Simulation summary

crystal	case	functional	result
the reactant complex of the gas-phase oxidative addition Ir(EtCp) + SiH2Cl2 → IrH(SiHCl2)(EtCp)	triplet	ωB97X-D3(BJ)	entropy minus the summed entropies of the isolated reactants, all at 1 bar and 298 K -164.6 J/(mol K); Ir–Cl distance for the extra bond between the two reactants 2.39 angstrom; MBO(Ir–Cl) for the additional bond between reactants 1 and 2 0.46; overall charge on the first reactant's atoms by Hirshfeld (stockholder) partitioning 0.07 e; α minus β electron population on the first reactant's atoms 1.54
intermediate in the gas-phase formation of TaBr₄I and AlBrI₂ from TaBr₅ and AlI₃ via ligand exchange	spin multiplicity 1, containing both the breaking and the forming bonds	ωB97X-D3(BJ)	entropy minus the summed entropies of the isolated reactants, all at 1 bar and 298 K -175.7 J/(mol K); overall charge on the first reactant's atoms by Hirshfeld (stockholder) partitioning 0.07 e
reactant complex of the gas-phase ligand exchange Ti(CH3)2Cp2 + AlH3 → TiH(CH3)Cp2 + AlH2(CH3)	singlet spin state	ωB97X-D3(BJ)	entropy minus the summed entropies of the isolated reactants, all at 1 bar and 298 K -133.8 J/(mol K); overall charge on the first reactant's atoms by Hirshfeld (stockholder) partitioning 0.28 e
entrance complex for the MoI₃ + SiH₃I abstraction channel of the gas-phase MoI₄ + SiH₃ reaction	total spin 3/2	ωB97X-D3(BJ)	entropy minus the summed entropies of the isolated reactants, all at 1 bar and 298 K -154.9 J/(mol K); Mo–Si distance for the extra bond between the two reactants 2.72 angstrom; MBO(Mo–Si) for the additional bond between reactants 1 and 2 0.48; I–Si distance for the extra bond between the two reactants 3.17 angstrom; MBO(I–Si) for the additional bond between reactants 1 and 2 0.15; overall charge on the first reactant's atoms by Hirshfeld (stockholder) partitioning 0.05 e
gas-phase TiCl₄ + AlH(CH₃)₂ ligand-exchange product complex before dissociation into TiHCl₃ and Al(CH₃)₂Cl	singlet spin state	ωB97X-D3(BJ)	entropy minus the summed entropies of the isolated reactants, all at 1 bar and 298 K -157.7 J/(mol K); Cl–Al distance for the extra bond between the two reactants 2.30 angstrom; MBO(Cl–Al) for the additional bond between reactants 1 and 2 0.57; overall charge on the first reactant's atoms by Hirshfeld (stockholder) partitioning -0.01 e
reactant complex of the gas-phase abstraction Ir(EtCp)(chd) + CH3 → Ir(cyclo[C(CHCH3)CHCHCHCH])(chd) + CH4	doublet; chd: 1,3-cyclohexadiene	ωB97X-D3(BJ)	entropy minus the summed entropies of the isolated reactants, all at 1 bar and 298 K -105.3 J/(mol K); overall charge on the first reactant's atoms by Hirshfeld (stockholder) partitioning 0.00 e; α minus β electron population on the first reactant's atoms 0.03
intermediate of the gas-phase ligand exchange NbF5 + Al(N(CH3)2)3 → Nb(N(CH3)2)F4 + Al(N(CH3)2)2F	spin multiplicity 1, containing both the breaking and the forming bonds	ωB97X-D3(BJ)	entropy minus the summed entropies of the isolated reactants, all at 1 bar and 298 K -180.6 J/(mol K); overall charge on the first reactant's atoms by Hirshfeld (stockholder) partitioning -0.04 e
an intermediate of the gas-phase oxidative addition Ni(CO)3 + SiH4 → NiH(SiH3)(CO)3	singlet, with both the old and the new bonds	ωB97X-D3(BJ)	entropy minus the summed entropies of the isolated reactants, all at 1 bar and 298 K -117.2 J/(mol K); overall charge on the first reactant's atoms by Hirshfeld (stockholder) partitioning -0.02 e
pre-reaction complex of the gas-phase reaction Si(OCH₃)₃(CH₂CH₂CH₃) + Si(O)(OSiH₃)₃ → Si(OCH₃)₃(CH₂CH₂CH₂) + Si(OH)(OSiH₃)₃	doublet; second reactant: a molecular model of a non-bridging oxygen, which is an Si-O radical; surface modeled: silica	ωB97X-D3(BJ)	entropy minus the summed entropies of the isolated reactants, all at 1 bar and 298 K -234.1 J/(mol K); overall charge on the first reactant's atoms by Hirshfeld (stockholder) partitioning 0.12 e; α minus β electron population on the first reactant's atoms 0.05
intermediate of the gas-phase oxidative addition Ru(acac)2(CO) + H2 → RuH2(acac)2(CO)	singlet, with both the old and the new bonds; acac: acetylacetonate	ωB97X-D3(BJ)	entropy minus the summed entropies of the isolated reactants, all at 1 bar and 298 K -110.9 J/(mol K); overall charge on the first reactant's atoms by Hirshfeld (stockholder) partitioning -0.07 e
an intermediate of the gas-phase ligand exchange AlCl3 + Al(N(CH3)2)3 → Al(N(CH3)2)Cl2 + Al(N(CH3)2)2Cl	singlet, with both the old and the new bonds	ωB97X-D3(BJ)	entropy minus the summed entropies of the isolated reactants, all at 1 bar and 298 K -181.1 J/(mol K); overall charge on the first reactant's atoms by Hirshfeld (stockholder) partitioning -0.08 e
complex of Ni(CH₂CHCH₂)(SiH₃) with CH₃CHCH₂ resulting from gas-phase silyl group transfer between Ni(CH₂CHCH₂)₂ and SiH₄	singlet spin state	ωB97X-D3(BJ)	entropy minus the summed entropies of the isolated reactants, all at 1 bar and 298 K -128.0 J/(mol K); r(C-Si) for the shorter additional inter-reactant bond 2.60 angstrom; Mayer bond order of the shorter additional C-Si bond between the two reactants 0.30; C–Si bond length for the longer additional bond between the two reactants 2.77 angstrom; Mayer bond order of the longer additional C-Si bond between the two reactants 0.20; overall charge on the first reactant's atoms by Hirshfeld (stockholder) partitioning 0.06 e